DFT results

CaBa2C6O6N6 (R-3); HSE06; calculated band gap 6.03 eV
Nb2Tl5S4Br9 (Immm); HSE06 with spin-orbit coupling; calculated band gap 2.55 eV